Computed values

orthorhombic ZrFe6Al6 (Immm, no. 71) by r²SCAN => nearest-neighbour Fe–Fe distance 2.46 angstrom, shortest Fe–Al distance 2.51 angstrom, shortest Zr–Al distance 2.85 angstrom
monoclinic Mg2Au6Sn (C2/m, no. 12) by r²SCAN => absorptive part of the interband relative permittivity at 3 eV 9.4, absorptive part of the interband relative permittivity at 5 eV 4.5